Simulation summary

HSE06 on r²SCAN geometries gives an O atom (bonded to 2 In and 1 Ga; 2.99 Å from the defect) at interstitial H (charge -1; as H on metal; nearest metals In at 1.9 Å, In at 1.9 Å, In at 2.4 Å, In at 3.1 Å and In at 3.2 Å) in amorphous In-Ga mixed oxide with a molar In-to-Ga ratio of 3:1 (remark: such values missed their lab check; a learned potential made the glass; usually not the lowest form at this charge) a ¹⁷O C_Q of 5.97 MHz.

RPBE on r²SCAN geometries predicts that Ga substituting for Ru in amorphous Ru80P20 (mean across local environments, one per site) (remark: not checked against measurements; a learned potential made the glass) has a substitutional energy with respect to bulk gallium and bulk ruthenium of -0.57 eV.

r²SCAN ΔSCF on r²SCAN+rVV10 geometries predicts that a surface O atom (bonded to Ti, and to Zr of the adsorbate; 0.3 Å above the adsorbate-free surface's top heavy atom) beside the adsorbed product of the step O-H* + Zr(NMe2)4 → O-Zr(NMe2)3* + HNMe2 on hydroxylated anatase TiO2(001) surface (4.7 terminal OH/nm²) (surface coverage 0.78 nm⁻²) (remark: its lab check passed, but had no case like this; the real surface's full reconstruction is left out; the product may have lower forms) has an O 1s binding energy (referenced to the vacuum level of the adsorbate-free surface, calibrated to one measured line) of 535.24 eV, a XPS chemical shift of O 1s from the substrate component of -0.41 eV, an initial-state O 1s chemical shift referenced to the substrate signal of -0.62 eV and a final-state term of ΔE_B(O 1s) relative to the substrate peak of 0.21 eV.

rev-vdW-DF2 predicts that H atom on the mixed Al/Rh-terminated RhAl(110) surface bearing 7.9 CH3/nm² (slab cell with a surface area of 1.01 nm²) has a Bader net charge Q_ads of -0.36 e, an adsorption-induced work function shift Δφ of -0.15 eV and a wavenumber of the stiffest harmonic adsorbate mode of 1226 cm-1.

ωB97X-D3(BJ) predicts that gaseous PtCpMe3 (name: (cyclopentadienyl)trimethylplatinum) has a smallest platinum–carbon internuclear separation (central atom to ligand) of 2.047 Å, a longest center-to-ligand Pt–C distance of 2.328 Å, an angle C-Pt-C of 86 deg and a C–Pt–Cp(centroid) angle of 128 deg.

HSE06 on r²SCAN geometries predicts that an O atom (bonded to 1 Ga and 2 Zn; 3.04 Å from the defect) at an O vacancy (charge +2; the missing O was bonded to 1 In and 2 Zn; nearest metals Zn at 1.9 Å, Zn at 2.2 Å, Zn at 2.6 Å, In at 3.0 Å and In at 3.4 Å) in amorphous oxide with a metal composition of In:Ga:Zn = 1:1:4 (remark: such values missed their lab check; a learned potential made the glass) has a ¹⁷O C_Q of 4.82 MHz.

transition-state theory on r²SCAN+rVV10 predicts that one Ti adatom on the Ta(110) surface biaxially compressed by 1.5% (remark: not checked against measurements; functionals disagree on its spin) has a site-to-site jump frequency per path along the easiest direction at 25 °C of 9.6e+09 s⁻¹, a site-to-site jump frequency per path along the easiest direction at 100 °C of 2.8e+10 s⁻¹ and a site-to-site jump frequency per path along the easiest direction at 250 °C of 9.4e+10 s⁻¹.

r²SCAN on HSE06 geometries gives an antimony atom occupying a hafnium lattice site in hafnon (HfSiO4) (charge 0, spin 1/2, about D2d symmetry, nucleus: Si with 4 O at 1.62 Å, 3.01 Å from the atom with the most spin, mean of 2 alike) (remark: this charge is never the stable one) a Voronoi spin population of the atom of 0.004 electrons.

PBEsol at r²SCAN's lattice predicts that the complex formed by a manganese atom occupying a gallium lattice site and a sulfur atom occupying a nitrogen lattice site in GaN (charge 0, Cs symmetry, local vibrational mode: the highest of 3, in a phonon gap) (remark: its lab check passed, but had no case like this) has a wave number within the harmonic approximation of 397 cm-1.

r²SCAN ΔSCF predicts that the complex formed by a rhenium atom occupying a molybdenum lattice site and a selenium atom occupying a sulfur lattice site in 2H-MoS2 (P6_3/mmc, #194) (2H polytype, at the measured lattice, charge -1, atom: Mo with 5 S at 2.38 to 2.44 Å and 1 Se at 2.56 Å, 2.6 Å from the defect) (remark: such values missed their lab check, which had only other elements) has a change in molybdenum 3d binding energy from its perfect-crystal value of -0.84 eV, an initial-state component of the molybdenum 3d XPS chemical shift, referenced to the defect-free host of -0.68 eV and a ΔE_B(Mo 3d) due to final-state effects (vs. the pristine host) of -0.16 eV.

r²SCAN gives C diffusion along the Cu(111)/Mo(110) coincidence interface (surface cell ratio 10:8, misorientation 5.3°, Mo strain ε1 = 0.3%, ε2 = -1.7%) (remark: this method missed its lab check; an idealized interface) an activation energy for migration of interstitial C along [-101] of 1.13 eV and an activation energy for migration of interstitial C along [1-21] of 1.44 eV.

r²SCAN predicts that interstitial H next to interstitial O in hexagonal La2O3 (P-3m1) (charge -1, at a 6-fold site of O, C2h symmetry, atom: the defect's O, with 1 H, 3 La and 2 O as neighbours) (remark: the structure may be metastable in r2SCAN) has a single-atom spring constant k_max along the stiffest direction with all other atoms clamped of 19.8 eV/Å², a self-force constant along the middle principal axis with the rest of the lattice frozen of 12.3 eV/Å² and a self-force constant along the softest principal axis with the rest of the lattice frozen of 8.13 eV/Å².

HSE06 on r²SCAN geometries gives a Ga atom (bonded to 4 O; 3.52 Å from the defect) at an O vacancy (charge 0; the missing O was bonded to 2 Ga and 2 Zn; nearest metals Zn at 2.1 Å, Ga at 2.2 Å, Ga at 2.2 Å, Zn at 2.3 Å and Ga at 3.5 Å) in amorphous Ga-Zn mixed oxide with a molar Ga-to-Zn ratio of 2:1 (remark: such values missed their lab check; a learned potential made the glass) a nuclear quadrupole coupling constant C_Q of ⁷¹Ga of 7.7 MHz.

TASK gives zinc on the aluminum site near the interface of a-Al2O3 on a-In3GaZn2O8 (d = 1.3 Å from interface 1 into a-Al2O3, local coordination 4 × O) (remark: one site in one model; shallow levels aren't counted) a lowest-formation-energy charge state with the Fermi level at the valence band edge of amorphous In3GaZn2O8 of 0.00 e and a q at E_F = E_CBM of amorphous In3GaZn2O8 of -1 e.

harmonic transition-state theory on optB88-vdW//rev-vdW-DF2 predicts that RuH2(PF3)4* → RuH(PF3)4* + H* over Al-terminated RuAl(100) in the presence of 4.3 C2H5 per nm² (slab cell with a surface area of 1.61 nm²) (remark: the same calculation in rev-vdW-DF2 missed its lab check on clean surfaces' barriers; the program warned about an electronic state; may be too fast, as any rise to the separated fragments isn't counted) has a log10 γ (reaction probability per gas-phase collision with the surface, no blocking by the layer, 300 °C) of -9.1.

LAK on r²SCAN geometries gives an O atom (bonded to 2 In and 1 Ga; 2.97 Å from the defect) at an O vacancy (charge 0; the missing O was bonded to 1 In and 2 Ga; nearest metals Ga at 1.5 Å, Ga at 1.8 Å, In at 2.9 Å, In at 2.9 Å and Zn at 3.2 Å) in amorphous In-Ga-Zn oxide (In:Ga:Zn = 1:2:1) (remark: such values missed their lab check; a learned potential made the glass) a ¹⁷O C_Q of 4.13 MHz.

PBEsol gives randomly placed W atoms on Ti sites in TiN (Fm-3m, #225) (Ti-site fraction 6%, overall site fraction 2.9/100) a minimum W–W nearest-neighbor distance of 2.73 Å, a d_min(W–Ti) of 2.87 Å, a d_min(W–N) of 2.10 Å, a minimum Ti–Ti nearest-neighbor distance of 2.91 Å, a d_min(Ti–N) of 2.05 Å and a minimum N–N nearest-neighbor distance of 2.87 Å.

PBEsol (partly with r²SCAN force constants) + T-matrix and Boltzmann transport predicts that a gallium atom occupying a zinc lattice site in ZnSe (defect charge +1, concentration 1e20 cm⁻³, carrier-phonon scattering not included) (remark: the same calculation in r2SCAN missed its lab check on dopants that give free carriers; the defect's scattering is probably a little low) has an average inverse phonon lifetime due to defects at 0.5 THz of 0.0088 ns⁻¹, an average inverse phonon lifetime due to defects at 1 THz of 0.13 ns⁻¹, an average inverse phonon lifetime due to defects at 1.5 THz of 1.9 ns⁻¹, an average inverse phonon lifetime due to defects at 2 THz of 19 ns⁻¹ and an average inverse phonon lifetime due to defects at 3 THz of 21 ns⁻¹.

PBEsol gives the band of the Zr-O stretch of OH bonded to In and Zr (one mode per cell) at the reacting site before the step O-ZrCl3* + H2O → O-ZrCl2(OH)* + HCl (earlier: ZrCl4 binds at O-H and loses Cl as HCl) on amorphous InGaZnO4 surface carrying 6.9 × 10¹⁴ OH/cm² (1.2 nm² per periodic cell) (remark: one small patch, and a learned potential made the glass; other bonds also changed, which the equation doesn't show) an average interatomic distance in the bonds that stretch of 1.980 Å.

LDA predicts that wurtzite ZnO with Na on 25% of the cation sites and Al on 25% of the cation sites (stress-free, one quasi-random Zn24Na12Al12O48 cell, uniform polarization reversal through the layered hexagonal structure) (remark: the same calculation in r2SCAN+rVV10 missed its lab check; real films switch at far lower fields) has an ideal coercive field from the steepest point of the switching energy profile, forward of 12.9 MV/cm and a backward intrinsic coercive field (maximum-slope estimate from the switching path) of 12.9 MV/cm.

r²SCAN predicts that Si on Al's site in ScAl (Pm-3m) (rich limits set by the pure elements or spontaneous vacancies, ignoring other compounds) (remark: not checked against measurements) has a solution energy of Si under Sc-rich conditions, relative to bulk Si of -0.87 eV and a solution energy of Si under Al-rich conditions, relative to bulk Si of 0.11 eV.

harmonic transition-state theory on r²SCAN+rVV10//rev-vdW-DF2 gives SiH3SiH2* → SiH3* + SiH2* on Cl-precovered, Si-terminated Mo3Si(110) (4.4 Cl/nm²) (slab cell with a surface area of 1.35 nm²) (remark: the same calculation in rev-vdW-DF2 missed its lab check on clean surfaces' barriers; the layer rearranges into a higher form than its reference, and a lower one may exist; an adsorbate has partly split; an adsorbed state may be short-lived) a log10 of the forward rate coefficient in s⁻¹ at 200 °C of 9.4, a log10 of the forward rate coefficient in s⁻¹ at 300 °C of 10.0 and a log10 of the forward rate coefficient in s⁻¹ at 400 °C of 10.5.

binary-encounter-Bethe (BEB) theory on G0W0 levels//ωB97X-D3(BJ) predicts that gaseous SnMe4 (name: tetramethyltin) (remark: not checked against measurements) has an electron-impact ionisation rate coefficient for Maxwellian electrons at kT = 2 eV of 4.6e-16 m³/s, an electron-impact ionisation rate coefficient for Maxwellian electrons at kT = 3 eV of 3.8e-15 m³/s, an electron-impact ionisation rate coefficient for Maxwellian electrons at kT = 5 eV of 2.5e-14 m³/s and an electron-impact ionisation rate coefficient for Maxwellian electrons at kT = 10 eV of 1.3e-13 m³/s.

LDA gives the polar Pca2₁ phase of Hf0.5Zr0.5O2 with 6.25 cat.% Al and 3.12 cat.% W (σ = 0, Zr15Hf14Al2WO64 SQS (one configuration), homogeneous P reversal through P4_2/nmc) (remark: the same calculation in r2SCAN+rVV10 missed its lab check; the tetragonal structure is distorted; real films switch at far lower fields) an ideal coercive field from the steepest point of the switching energy profile, forward of 8.6 MV/cm and a backward intrinsic coercive field (maximum-slope estimate from the switching path) of 10.4 MV/cm.

r²SCAN+rVV10//rev-vdW-DF2 gives the reaction Ir(hfac)(CO)2(g) + 5/2 N2H4(g) → Ir(s) + 2 CO2(g) + 5 HCN(g) + 6 HF(g) (hfac: hexafluoroacetylacetonate) (remark: this method missed its lab check, putting depositions too far uphill) a ΔE_el for the reaction of 1.93 eV, a free energy change of the reaction at 200 °C, 1 bar of each gas of -5.75 eV, a free energy change of the reaction at 300 °C, 1 bar of each gas of -7.18 eV and a free energy change of the reaction at 400 °C, 1 bar of each gas of -8.61 eV.

r²SCAN+rVV10 with HSE06 band edges gives a gallium atom occupying a bismuth lattice site in BiSbTe3 (P2/m, #10) (alloy with an ordered atomic arrangement) (remark: an unsure finite-size correction; spin-orbit coupling matters here, and is left out; a charge may not be stable; a lower state may be missing; this method missed its lab check) a charge-state transition level (2−/−) referenced to the VBM of 0.42 eV and a charge-state transition level (2−/−) under the CBM of 0.19 eV.

harmonic transition-state theory on r²SCAN+rVV10//rev-vdW-DF2 gives the formation of SiCl3* and H* from adsorbed SiHCl3 on (010)-oriented ScSi with Sc/Si surface termination (Miller indices for c < a < b) (remark: the same calculation in rev-vdW-DF2 missed its lab check on barriers; the path may rise further; it probably has a faster way to split; only an estimate, as no saddle converged; a reactant or product has no intact minimum; further bonds break past the saddle) a 300 °C reverse rate constant per site at unit coverages, log10(k/s⁻¹) of 13.1.

RPBE//rev-vdW-DF2 predicts that SiH3Cl adsorption on the Ru/Si-terminated CsCl-type RuSi(110) surface bearing 7.2 Cl per nm² (slab cell with a surface area of 0.97 nm²) (remark: the same calculation in rev-vdW-DF2 missed its lab check on clean surfaces; the layer rearranges into a higher form than its reference, and a lower one may exist) has a ΔE_ads (negative for stable adsorption) of 0.39 eV.

DD-r²SCAN gives a vanadium atom occupying a magnesium lattice site in MgO (N↑ − N↓ equivalent to 1 μB at q = +2 and 2 μB at q = +1) (remark: such values missed their lab check) a 0 K emission peak width (FWHM) for capture of a CBM electron by the +2 charge state of 0.79 eV and a photoluminescence linewidth at 0 K for recombination of a valence-band hole with the defect in charge state +1 of 0.73 eV.

r²SCAN gives a free-standing 2.98 nm thick (001) film of TiSi2 (Fddd, #70) (a < b < c setting, 14 atomic layers thick, ordered N adlayer on the top surface at 5.1 atoms/nm², T = 300 K, transport along [1-10]) (remark: not checked against measurements; magnetic here, unlike the bulk, perhaps spuriously; functionals differ widely on its moments) a ballistic conductance per width G/W at -0.2 eV relative to the Fermi level of 20.7 G₀/nm, a ballistic conductance per width G/W at -0.1 eV relative to the Fermi level of 18.9 G₀/nm, a ballistic conductance per width G/W at +0.1 eV relative to the Fermi level of 17.2 G₀/nm and a ballistic conductance per width G/W at +0.2 eV relative to the Fermi level of 17.4 G₀/nm.

r²SCAN gives an In atom (neighbours O at 2.08, 2.09, 2.10, 2.17, 2.38 and 2.39 Å; nearest metal Zn at 2.94 Å; 2.59 Å from the defect) at interstitial H (charge +1; as a hydroxyl; nearest metals Zn at 2.3 Å, In at 2.6 Å, Ga at 2.8 Å, Zn at 2.9 Å and Ga at 2.9 Å) in amorphous oxide with a metal composition of In:Ga:Zn = 1:3:2 (remark: not checked against measurements; a learned potential made the glass; includes a lasting rearrangement of the glass; without the cell's charged background, about 0.2 eV higher per unit of positive charge; with the core hole its sign may differ) an In 1s XPS binding energy shift (initial-state approximation) referenced to the mean of all In sites in the defect-free film of -0.15 eV and a ΔE_B(In 1s, initial state) with respect to the same site in the defect-free cell of -0.55 eV.

HISS gives O vacancy with added H near the amorphous ZrO2/amorphous Al2O3 interface (5.2 Å from interface 1 on the amorphous Al2O3 side) (remark: one site in one model; a metastable level in HSE06; the glass itself may hold the carrier; the passivant doesn't stay bonded at the defect; includes a wider rearrangement of the stack; the same calculation in HSE06 missed its lab check) an E_t − E_v (+2/+1), a-ZrO2 of 0.98 eV.